reaction Mo(CH2CHCH2)Cp(CO)2* → Mo(CH2CCH2)Cp(CO)2* + H* on Mo(321) precovered with 1.8 (Cp) per nm², supercell area of 1.67 nm²; rev-vdW-DF2 (remark: this method missed its lab check on clean surfaces' barriers); energy of the transition state relative to the gas-phase reactant: -3.96 eV
splitting of RuCl2(CO)3* into RuCl2(CO)2* and CO* on the (0001) face of ruthenium with preadsorbed boron at 23.6 × 10¹⁴ cm⁻², 1.02 nm² surface supercell; r2SCAN+rVV10//rev-vdW-DF2 (remark: the same calculation in rev-vdW-DF2 missed its lab check on clean surfaces' barriers; the layer has a lower arrangement that the search missed; the barrier may be too high, as the path starts above the reactants' lowest state; the saddle has no imaginary mode on a rigid slab; the search may have missed a lower arrangement of the layer; a lower path, on which other bonds change too, may exist); energy of the transition state relative to the gas-phase reactant: -2.16 eV; energy of the transition state less that on the clean surface, both relative to the gas: 3.06 eV
CH<sub>3</sub>CH<sub>2</sub>I* dissociation to CH<sub>2</sub>CH<sub>2</sub>I* and H* on Rh(111) with 1.9 preadsorbed methylcyclopentadienyl groups per nm², supercell area of 1.57 nm²; optB88-vdW//rev-vdW-DF2 (remark: the same calculation in rev-vdW-DF2 missed its lab check on clean surfaces' barriers; any barrier to entering the layer is left out; only an estimate, as no saddle converged; a reactant or product has no intact minimum; further bonds break past the saddle); energy of the transition state relative to the gas-phase reactant: -0.13 eV